DFT results

Er5Rh2O12 in C2/m by r²SCAN (remark: 4f moments left out; the magnetic order is undecided) -> net magnetization 0.16 μB per atom
stannite CuZn2GaS4 by HSE06 -> theoretical minimum direct energy gap 2.58 eV, theoretical band gap including spin-orbit coupling 2.57 eV, ρ 4.18 g/cm^3, ΔE vs. competing phases 2 meV per atom